Compound	Symmetry	Theory	Remark	Highest optical phonon frequency at Γ [cm⁻¹]
Ni2PbGa2	P6_3/mmc	HSE06	without LO-TO splitting	216
Tl3SeO4F	I4/mcm	SevenNet-l3i5 (machine-learned potential)	without LO-TO splitting	782
KBaP	F-43m	GGA-PBEsol	without LO-TO splitting	178
SrAg2S2	I4/mmm	optB88-vdW	without LO-TO splitting	265
MoAg2Co	Cmcm	MACE-MPA-0 (machine-learned potential)	without LO-TO splitting	222
Cs3AlF6	I4/m	GGA-PBEsol	without LO-TO splitting	541
Sr2Co3Sb4	P-4m2	GGA-PBEsol	without LO-TO splitting	280
TiRuFeGe	F-43m	GGA-PBEsol	without LO-TO splitting	270